Compound, Case, Theory, Remark, Result
an O vacancy near the interface of amorphous HfO2 on amorphous In3GaZn2O8, "2.8 Å into the amorphous In3GaZn2O8 from interface 2, at a site bonded to 3 In + 1 Zn", HSE06, one site in one model; a metastable level; the glass itself may hold the carrier; this method missed its lab check; includes rebonding, optical (vertical) transition level ε_opt(+1→0) with respect to the valence band maximum of amorphous In3GaZn2O8 2.95 eV; Franck-Condon shift in the final state of the +1 → 0 charge transition 0.84 eV; optical (vertical) transition level ε_opt(0→+1) with respect to the valence band maximum of amorphous In3GaZn2O8 1.04 eV; Franck-Condon shift in the final state of the 0 → +1 charge transition 1.07 eV; configuration-coordinate difference ΔQ between the +1 and 0 charge states 10.6 amu^½ Å
near-interface oxygen vacancy in a-Al2O3/a-In3GaZn2O8, "2.8 Å into the amorphous In3GaZn2O8 from interface 2, at a site bonded to 1 Ga + 1 In + 1 Zn", HSE06, one site in one model; one charge is only metastable; the glass itself may hold the carrier; includes a wider rearrangement of the stack; not converged with the cell's size; a lower structure may be missing; this method missed its lab check; includes rebonding, optical (vertical) transition level ε_opt(+1→+2) with respect to the valence band maximum of amorphous In3GaZn2O8 1.11 eV; Franck-Condon shift in the final state of the +1 → +2 charge transition 1.98 eV; configuration-coordinate difference ΔQ between the +2 and +1 charge states 44.5 amu^½ Å